Q: What does PET-MAD-S 1.6 (machine-learned potential) give for Sb7 Sn1 [#148]?
A: The ΔH<sub>f</sub> is 0.14 eV per atom.

As measured, Sb2S3 (Pnma) has a formation enthalpy of -36 kcal/mol (298 K).
Task: estimate the PBE+D3 result for antimony sulfide [#12].
Answer: ΔH<sub>f</sub> -0.26 eV per atom

Q: What does GGA-PBEsol give for Hf1 O6 Pb2 Ti1 [#25]?
A: The ΔH<sub>f</sub> is -2.53 eV per atom.

Q: What does DFT-LDA give for As1 Ge1 Nb2 [#194] (remark: doubtful: it includes the strain energy of another functional's geometry)?
A: The ΔH<sub>f</sub> is -0.41 eV per atom.

Q: What does PET-OMAD-S (machine-learned potential) give for Al2 As2 Ga3 Sb3 [#160]?
A: The ΔH<sub>f</sub> is -0.21 eV per atom.

Q: What does vdW-DF2 give for Co6 Pb1 Sb1 [#123] (remark: doubtful: it includes the strain energy of another functional's geometry)?
A: The ΔH<sub>f</sub> is 0.66 eV per atom.

Task: estimate the GGA-PBE result for SnSi5 [P3m1].
Answer: ΔH<sub>f</sub> 0.11 eV per atom

Q: What does GGA-PBE give for Bi1 Ga1 Ge2 Te5 [#156] (remark: doubtful: it includes the strain energy of another functional's geometry)?
A: The ΔH<sub>f</sub> is -0.13 eV per atom.

Task: estimate the GGA-PBE result for Co1 Si2 W1 [#123].
Answer: ΔH<sub>f</sub> -0.12 eV per atom

Q: What does r2SCAN meta-GGA give for Cd3 Pb1 Se4 [#160]?
A: The ΔH<sub>f</sub> is -0.66 eV per atom.

Q: What does r2SCAN meta-GGA give for Al1 C2 Ti1 [#123]?
A: The ΔH<sub>f</sub> is -0.21 eV per atom.

Task: estimate the r2SCAN meta-GGA result for Pb2SSe [P4/mmm].
Answer: ΔH<sub>f</sub> -0.67 eV per atom